With DFT-r2SCAN, we obtain for Ir$_{3}$Si$_{2}$ [#164] a calculated density of 14.89 g/cm3, an energy above the convex hull of competing phases of -66 meV per atom, a cohesive energy (E$_{coh}$) of 6.82 eV/atom and a total density of states (TDOS) at E$_{F}$ of 0.20 per eV per atom. In the lab, Ir3Si2 (hexagonal, P63/mmc) shows a density of 15.22 g/cm³.
With r2SCAN+U, we obtain for SnMo2O6 [P21/c] a calculated density of 6.37 g/cm3 and an energy above the convex hull of competing phases of 24 meV per atom.
With DFT-r2SCAN, we obtain for BeB$_{2}$S$_{4}$ [#82] a calculated density of 2.66 g/cm3 and a cohesive energy (E$_{coh}$) of 4.67 eV/atom.
Calculations on Sc2Pt6Ga15 [Cmcm] (no spin) with DFT-r2SCAN yield a calculated density of 9.96 g/cm3, a cohesive energy (E$_{coh}$) of 4.38 eV/atom and a total density of states (TDOS) at E$_{F}$ of 0.264 per eV per atom.
With r2SCAN+U, we obtain for CrV$_{2}$O$_{4}$ [#74] a calculated density of 4.84 g/cm3 and an energy above the convex hull of competing phases of 32 meV per atom.
With DFT-r2SCAN, we obtain for B1 scandium nitride a calculated density of 4.30 g/cm3, an energy above the convex hull of competing phases of -280 meV per atom and a cohesive energy (E$_{coh}$) of 6.59 eV/atom. Measurements on it find a density of 4.2 g/cm³ and a cohesive energy of 6.7 eV per atom (rock-salt).
Calculations on AlVO4 [P-1] with DFT-r2SCAN yield a calculated density of 4.25 g/cm3 and a cohesive energy (E$_{coh}$) of 6.07 eV/atom.
With DFT-r2SCAN, we obtain for BaLa$_{4}$Si$_{3}$O$_{13}$ [#173] a calculated density of 5.38 g/cm3, an energy above the convex hull of competing phases of -23 meV per atom and a cohesive energy (E$_{coh}$) of 6.81 eV/atom.
With DFT-r2SCAN, we obtain for NbWSi4 [P4/mmm] a calculated density of 7.70 g/cm3, an energy above the convex hull of competing phases of 51 meV per atom, a cohesive energy (E$_{coh}$) of 5.88 eV/atom and a total density of states (TDOS) at E$_{F}$ of 0.20 per eV per atom.
Calculations on NaHg$_{8}$ [#191] with DFT-r2SCAN yield a calculated density of 11.68 g/cm3, an energy above the convex hull of competing phases of 27 meV per atom, a cohesive energy (E$_{coh}$) of 0.61 eV/atom and a total density of states (TDOS) at E$_{F}$ of 0.31 per eV per atom.
Calculations on KAg$_{3}$Au$_{2}$ [#191] with DFT-r2SCAN yield a calculated density of 9.66 g/cm3, an energy above the convex hull of competing phases of 33 meV per atom, a cohesive energy (E$_{coh}$) of 2.85 eV/atom and a total density of states (TDOS) at E$_{F}$ of 0.23 per eV per atom.
Calculations on Cu$_{3}$PdO$_{3}$ [#15] with r2SCAN+U yield a calculated density of 6.54 g/cm3 and an energy above the convex hull of competing phases of 41 meV per atom.